- H₂O* dissociation to OH* and H* on the Ir(211) surface with 1.6 preadsorbed EtCp ligands per nm², in-plane cell area 1.82 nm²: rev-vdW-DF2 (remark: not checked against measurements) reaction energy (each species adsorbed separately) -0.75 eV
- tetragonal SrTiO3 [I4/mcm], F on O's site next to Mg on Ti's site, charge 0, spin 1/2, on the O site with 4 Sr and 2 Ti at a mean 2.49 Å, about C1 symmetry, nucleus: Sr with 11 O at 2.61 to 2.92 Å and 1 F at 2.97 Å, 2.72 Å from the atom with the most spin: PBEsol on HSE06 geometries (remark: this charge is never the stable one; some of the distortion may be the host's own; the isotropic part lacks core polarization) isotropic ⁸⁷Sr hyperfine coupling a 2.27 MHz, axial ⁸⁷Sr hyperfine coupling b (A∥ = a + 2b) -0.18 MHz
- adsorbate-free Al(111), band of the bend of CH bonded to two C (the 5th highest in wavenumber of 6 such; 3 modes per cell) at the reacting site after the step RuCp2 → Ru(C5H5)* + C5H5*, in-plane cell area of 1.1 nm²: GGA-PBEsol (remark: not checked against measurements; the product may have lower forms) infrared intensity (per cell, field normal to the surface) 0.6 km/mol
- Si(OH)₃-NHSiH₃ + H2O reaction in aqueous solution (Si–N cleavage, silicon nitride cluster model), etchant at 1 mol/L, no additional explicit waters, associative path other than the lowest found: DLPNO-CCSD(T)/CBS//B3LYP-D4 plus ωB97M-V/SMD solvation (remark: this method missed its lab check; ωB97M-V's Si-N barriers are far below those from measured etch rates) Gibbs energy barrier at 25 °C (largest rise from the reactants or any minimum reached first) 136.8 kJ/mol